Calculations on an O atom (bonded to 1 Ga and 2 Zn; 3.06 Å from the defect) at an O vacancy (charge 0; the missing O was bonded to 1 In, 1 Ga and 1 Zn; nearest metals Zn at 1.4 Å, Ga at 1.7 Å, In at 1.9 Å, Zn at 2.8 Å and Zn at 3.4 Å) in amorphous InGaZnO4 of low density (5.53 g/cm³) with HSE06 on r2SCAN geometries (remark: such values missed their lab check; a learned potential made the glass) yield a quadrupole coupling C_Q of ¹⁷O of 4.80 MHz.